Q: What does HSE06 hybrid DFT give for Mn$_2$SrAs$_2$ (P-3m1, no. 164) (on the lattice of SrMn2P2) (remark: doubtful: it relaxed to a cell whose proportions differ from the given one's by over 8%)?
A: The calculated band-gap energy is 0.00 eV.

Task: estimate the B1WC result for Mg$_4$Na$_2$Cs$_2$SbAs$_3$ (I4mm, no. 107) (-3.6% biaxial strain in the (001) plane).
Answer: calculated band-gap energy 1.52 eV

Task: estimate the GGA-PBEsol result for CoPt2Ni (P2/m) (+2.4% biaxial strain in the (001) plane, other dimensions held).
Answer: average DOS within approximately ±0.2 eV of the Fermi level 1.322 states/eV per atom, average band velocity magnitude at E$_F$ 2.845 10⁵ m/s, spin polarisation of the electronic states near the Fermi level -70.44 %, largest single-site spin moment (m$_{max}$) 1.971 μ_B, strain energy 26.13 meV/atom and average in-plane stress (tensile positive) 12.36 GPa

Task: estimate the GGA-PBEsol result for Sn$_3$ZnLi$_2$Ti$_6$ (C2/m, no. 12).
Answer: average volume per atom 16.8 Å3/atom

Task: estimate the r2SCAN meta-GGA result for AlGa$_2$InSb$_4$ (I-4, no. 82) (+3% uniaxial strain along [110]).
Answer: strain energy 6.470 meV/atom and uniaxial stress (tension positive) 2.230 GPa

Task: estimate the PBEsol+SOC result for MgPo (F-43m).
Answer: K$_0$ 29 GPa

Task: estimate the r2SCAN+D4 result for Al$_2$CaTe$_2$Se$_2$ (Pnc2, no. 30) (on the lattice of SrAl2Te2Se2).
Answer: average high-frequency dielectric constant 5.746 and static refractive index n(0) averaged over directions 2.397

Task: estimate the WC result for HgCs$_2$Se (Fm-3m, no. 225).
Answer: heat of formation -0.76 eV/atom